{"formula": "non-crystalline InGaZnO4", "case": "O atom (bonded to 1 Ga and 2 Zn; 3.16 Å from the defect) at an O vacancy (charge 0; the missing O was bonded to 1 Ga and 3 Zn; nearest metals Ga at 1.5 Å, Zn at 1.5 Å, Zn at 2.6 Å, Zn at 2.7 Å and Ga at 3.6 Å)", "xc": "HSE06 on r2SCAN geometries", "remark": "such values missed their lab check; a learned potential made the glass", "¹⁷O quadrupolar coupling constant C_Q [MHz]": 5.09}